{"formula": "Ba3MgTa2O9", "sg": "P-3m1", "case": "at 9 GPa", "xc": "HISS", "calculated minimum direct band gap [eV]": 5.910}
{"formula": "rhombohedral AgO3Y", "sg": "#167", "case": "on the lattice of YCuO3", "xc": "DFT (r2SCAN)", "mean nearest-neighbour distance [angstrom]": 2.003, "average distance from the Ag site to its 6 nearest neighbors [angstrom]": 1.975}
{"formula": "monoclinic BaCs2Se4Zn2", "sg": "#12", "xc": "DFT-PBEsol", "cell parameter a [angstrom]": 16.86, "lattice parameter b [angstrom]": 4.293, "c-axis lattice parameter [angstrom]": 8.612, "mass density [g/cc]": 4.889, "mean nearest-neighbour distance [angstrom]": 2.764, "conventional unit cell angle β [°]": 112.2}
{"formula": "trigonal MgSe2", "sg": "#164", "xc": "MACE-MPA-0 (machine-learned potential)", "remark": "doubtful: it includes the strain energy of another functional's geometry", "total-energy difference E − E_Pa-3 [meV per atom]": 422.2}
{"formula": "tetragonal Co4NbTi5", "sg": "#123", "xc": "PBEsol+DMFT", "largest local d moment surviving at long times in the paramagnet [μ_B]": 0.455, "largest instantaneous d-shell magnetic moment [μ_B]": 1.754, "quasiparticle mass enhancement": 1.514}
{"formula": "tetragonal BaLa2Nb2O9", "sg": "#139", "xc": "r2SCAN+D3(BJ)", "mass density [g/cc]": 6.298, "mean nearest-neighbour distance [angstrom]": 2.121, "cell parameter a [angstrom]": 3.984, "c-axis lattice parameter [angstrom]": 24.75, "average distance from the La site to its 4 nearest neighbors [angstrom]": 2.347}
{"formula": "beta-beryllium oxide", "xc": "HSE06+BSE", "ground-state direct-exciton binding energy [eV]": 0.744, "strong-absorption edge at α = 10 × 10⁴ cm⁻¹ [eV]": 8.366, "R at 589 nm [%]": 7.482, "index of refraction n for 589 nm light": 1.753, "index of refraction n for 193 nm light": 1.948, "imaginary refractive index (193 nm)": 0.000, "measured": "BeO (bromellite (wurtzite type), P63mc): refractive index = 1.719 (at 589 nm); BeO (wurtzite, P63mc): exciton binding energy = 175 meV"}
{"formula": "tetragonal GaO2SbSe", "sg": "#99", "xc": "MACE-MPA-0 (machine-learned potential)", "volume [Å3/atom]": 17.0}